compound & theory & result \\
\hline
film of KNdS$_2$ (10-14) [R-3m] on Si (100) [Fd-3m] & r2SCAN+rVV10 & shortest distance across 2.27 Å; interface dipole -1.70 eV \\
film of ScGe$_2$ (010) [Cmcm] on SrS (100) [Fm-3m] & r2SCAN+rVV10 & shortest distance across 2.42 Å; interface dipole 1.81 eV \\
film of TiAl (001) [P4/mmm] on LaInO$_3$ (100) [Pnma] & r2SCAN+rVV10 & shortest distance across 2.12 Å; interface dipole 1.94 eV \\
film of KAgO (101) [I4/mmm] on Si$_2$N$_2$O (100) [Cmc2$_1$] & r2SCAN+rVV10 & shortest distance across 1.58 Å \\
film of Li (100) [Im-3m] on Mg$_2$SiO$_4$ (100) [Pnma] & r2SCAN+rVV10 & shortest distance across 1.88 Å; interface dipole 2.00 eV \\
film of Au (111) [Fm-3m] on NaO (10-10) [P-62m] & r2SCAN+rVV10 & shortest distance across 2.38 Å; interface dipole 2.24 eV \\
film of YSi (111) [Cmcm] on Ag$_2$SO$_4$ (011) [Fddd] & r2SCAN+rVV10 & shortest distance across 2.29 Å; interface dipole -0.664 eV \\
film of Hf$_5$Al$_3$N (10-10) [P6$_3$/mcm] on BeTe (110) [F-43m] & r2SCAN+rVV10 & shortest distance across 2.37 Å; interface dipole 0.177 eV \\
film of CuAl (11-2) [C2/m] on CaO (100) [Fm-3m] & r2SCAN+rVV10 & shortest distance across 1.84 Å; interface dipole 2.44 eV \\
Fm-3m NiSi2(110) on F-43m GaN(110) & r2SCAN+rVV10 & shortest distance across 1.80 Å; interface dipole 0.565 eV \\
film of GaP (110) [F-43m] on Au$_2$O$_3$ (110) [Fdd2], lattice match 2 & r2SCAN+rVV10 & shortest distance across 1.55 Å \\
P63/mmc Zr(0001) on C2/m In2Si2O7(110) & r2SCAN+rVV10 & shortest distance across 2.17 Å; interface dipole 0.431 eV \\
film of ZnO (10-10) [P6$_3$mc] on SiO$_2$ (001) [P4$_1$2$_1$2] & r2SCAN+rVV10 & shortest distance across 1.64 Å; interface dipole -3.95 eV \\
film of ThOTe (001) [P4/nmm] on SiB$_3$ (010) [Imma] & r2SCAN+rVV10 & shortest distance across 2.56 Å \\
film of ZnSe (110) [F-43m] on Bi$_2$SiO$_5$ (100) [Cmc2$_1$] & r2SCAN+rVV10 & shortest distance across 1.95 Å; interface dipole 0.613 eV \\
film of YPd$_3$ (111) [Pm-3m] on MoSe$_2$ (0001) [P6$_3$/mmc] & r2SCAN+rVV10 & shortest distance across 2.62 Å; interface dipole -0.318 eV \\